First-principles data

| crystal | case | functional | H-Br distance (bond that the reaction forms) [Å] | H-Br Mayer bond order (bond that the reaction forms) |
|---|---|---|---|---|
| the reactant complex of the gas-phase protolysis BBr3 + N2H4 → BBr2NHNH2 + HBr | singlet | ωB97X-D3(BJ) | 2.72 | 0.04 |